{"formula": "polar orthorhombic (Pca21) ZrO2 with Si on 3.12% of the cation sites and Ti on 3.12% of the cation sites", "case": "stress-free, one quasi-random Zr30SiTiO64 cell, single domain, axis 1 the long one and 3 along the polarization as counted from fluorite", "xc": "LDA", "remark": "not checked against measurements; the polar phase is strongly distorted", "e31 [C/m²]": -0.11, "e32 [C/m²]": -3.60, "e15 [C/m²]": -0.04, "e24 [C/m²]": 1.27}
{"formula": "polar Pca2₁ HfO₂ containing Eu on 18.8% of cation sites together with compensating O-site vacancies on 4.69% of O sites", "case": "stress-free, one quasi-random Hf26Eu6O61 cell, single domain, axis 1 the long one and 3 along the polarization as counted from fluorite", "xc": "r²SCAN", "remark": "not checked against measurements; the polar phase is strongly distorted; a more distorted form of the stress-free polar phase is lower", "e31 [C/m²]": 1.90, "e32 [C/m²]": 0.39, "e15 [C/m²]": 0.56, "e24 [C/m²]": 1.12}